Computed values

When indium incorporated on the germanium sublattice (InGe) in GeSiCSn (P63mc) (sublattice concentration 1/8) is calculated with r2SCAN, the density of states within about 0.4 eV of the Fermi level is 0.096 states/eV per atom.

When a neutral vacancy on the tungsten sublattice (VW) in ordered Hf0.5Ti2.5WC4 (C2/m) (32-atom supercell) is calculated with PBE, the density of states within about 0.4 eV of the Fermi level is 0.259 states/eV per atom.

We ran PBE on Nb3InN4 (Pm-3m) and found that its density of states within about 0.4 eV of the Fermi level is 0.568 states/eV per atom.

We ran PBE on Nb2SSe3 (P3m1) (remark: doubtful) and found that its density of states within about 0.4 eV of the Fermi level is 0.709 states/eV per atom.

We ran r2SCAN on WC-type NbN and found that its density of states within about 0.4 eV of the Fermi level is 0.123 states/eV per atom.

When HfZr3CN3 (Amm2) is calculated with PBE, the density of states within about 0.4 eV of the Fermi level is 0.288 states/eV per atom and the energy of mixing from Hf4CN3 and Zr4CN3 in the Cmmm structure is -4.100 meV/atom.

When vanadium incorporated on the chromium sublattice in CrWCN (Pmm2) (doped with 12.5% vanadium) is calculated with PBEsol, the density of states within about 0.4 eV of the Fermi level is 0.374 states/eV per atom.

We ran LDA on hafnium incorporated on the tantalum sublattice (HfTa) (next to 2 As and 4 P) in ordered TaAs0.5P0.5 (Imm2) (sublattice concentration 1/18) and found that its density of states within about 0.4 eV of the Fermi level is 0.236 states/eV per atom.

When ThCoPb (P-62m) is calculated with PBEsol, the density of states within about 0.4 eV of the Fermi level is 0.528 states/eV per atom.

When platinum incorporated on the copper sublattice (PtCu) (site 2 of 2) in Ti3Cu2Al2 (I4mm) (doped with 10% platinum) is calculated with optB86b-vdW, the density of states within about 0.4 eV of the Fermi level is 0.724 states/eV per atom.

We ran r2SCAN on a neutral platinum-on-gallium antisite defect (PtGa) in PtHg2GaPb2 (R-3m) (24-atom supercell) and found that its density of states within about 0.4 eV of the Fermi level is 0.396 states/eV per atom.

When phosphorus incorporated on the sulfur sublattice (PS) in NbSnS2Se2 (P2/m) (sublattice concentration 1/8) is calculated with PBE, the density of states within about 0.4 eV of the Fermi level is 0.353 states/eV per atom.